Computed values

crystal	space group	case	functional	remark	result
α-SnO	P4/nmm	Mo-for-Sn substitution	r2SCAN+rVV10	the spin is unsure	unpaired electrons (charge +1) 3; unpaired electrons (charge 0) 4; local moment on the Mo atom (charge +1, in its PAW sphere) 2.35 μB; local moment on the Mo atom (charge 0, in its PAW sphere) 2.92 μB
cuprite (Cu2O)	-	Sb-for-Cu substitution	r²SCAN	the spin is unsure	unpaired electrons (charge +2) 0.0; unpaired electrons (charge +1) 1; unpaired electrons (charge 0) 2; unpaired electrons (charge -1) 1; unpaired electrons (charge -2) 0.0; local moment on the Sb atom (charge +1, in its PAW sphere) 0.18 μB
cubic BAs	F-43m	interstitial C	r²SCAN	the spin is unsure; a lower state may be missing	unpaired electrons (charge +1) 1; unpaired electrons (charge 0) 2; unpaired electrons (charge -1) 1; local moment on the C atom (charge +1, in its PAW sphere) 0.40 μB; local moment on the C atom (charge 0, in its PAW sphere) 0.37 μB; local moment on the C atom (charge -1, in its PAW sphere) 0.35 μB
orthorhombic PbZrO3	-	Ca-for-Pb substitution, 4h site, CN = 8 (O), d_avg = 2.73 Å	r²SCAN	-	unpaired electrons (charge +1) 1; unpaired electrons (charge 0) 0.0; unpaired electrons (charge -2) 0.0